When BiTe in P63/mmc is calculated with r2SCAN+D3(BJ), the density of states within about 0.4 eV of the Fermi level is 0.610 states/eV per atom.
When Co5Ir2Pt3 in No. 156 (+2.25% biaxial strain in the (0001) plane) is calculated with DFT (r2SCAN), the strain normal to the (0001) plane is -1.978 %.
We ran WC on Mo3Ti4 in No. 139 (on the lattice of V4Mo3) and found that its density of states within about 0.2 eV of the Fermi level is 1.360 states/eV per atom.
When Al3Ni5 in No. 156 is calculated with PET-OMat-S (machine-learned potential), the elastic constant C44 is 47.75 GPa, the Poisson's ratio (Hill average) is 0.337, the longitudinal speed of sound in a polycrystal is 5.847 km/s, the transverse speed of sound in a polycrystal is 2.900 km/s and the elastic Debye temperature is 420.7 K.
When Zn4Au5Pd in No. 65 is calculated with HSEsol, the density of states within about 0.2 eV of the Fermi level is 0.239 states/eV per atom.
When SnPbBaO4 in No. 36 is calculated with SevenNet-0 (machine-learned potential), the volume is 16.8 Å³ per atom.
When SnGe4Si7 in No. 8 is calculated with GFN1-xTB (tight binding), the shear modulus (Hill average) is 35.95 GPa, the Young's modulus (Hill average) is 93.21 GPa, the Poisson's ratio (Hill average) is 0.296, the Vickers hardness (empirical estimate) is 5.429 GPa and the longitudinal speed of sound in a polycrystal is 5.903 km/s.
When Au8Pt in No. 139 is calculated with optPBE-vdW, the density of states within about 0.2 eV of the Fermi level is 0.301 states/eV per atom.